First-principles data

crystal & system & theory & remark & ¹⁷O quadrupole coupling C_Q (eQV_zz/h) [MHz] \\
\hline
non-crystalline InGaZnO4 formed by cooling at 270 kelvin per picosecond & O atom (bonded to 1 Ga and 2 Zn; 2.60 Å from the defect) at interstitial H (charge -1; as H on metal; nearest metals Zn at 1.6 Å, In at 1.8 Å, Ga at 2.5 Å, Zn at 3.0 Å and In at 3.2 Å) & HSE06 on r²SCAN geometries & such values missed their lab check; a learned potential made the glass; usually not the lowest form at this charge & 5.05 \\